DFT results

At the HSEsol level, Au6TeS2 (P42/nnm) shows a magnetic moment of 0.0 μB/atom.